DFT results

With one-shot HSE06 on r2SCAN+rVV10 orbitals and geometries, we obtain for an m-Hf0.5Zr0.5O2 (111) slab in vacuum (P21/c, 2 cation layers) (Hf and Zr alternating plane by plane, 4 surface O swapped for 2 F apiece on each side of a cell of area 49 Å²) (remark: this method missed its lab check; it may have no barrier to the lower form; only metastable; the k-mesh can miss a band edge) an ionisation energy (from the bulk band edge, face with the higher vacuum level) of 10.83 eV and an ionisation energy (from the bulk band edge, face with the lower vacuum level) of 10.80 eV.
With one-shot HSE06 on r2SCAN+rVV10 orbitals and geometries, we obtain for a substrate-free brookite-type TiO2 film ((010) orientation, 3 cation layers) (indices in the a, b, c = 9.2, 5.4, 5.1 Å setting, adsorbate-free) (remark: not checked against measurements; the k-mesh can miss a band edge) an ionisation energy (mean of both faces) of 8.54 eV.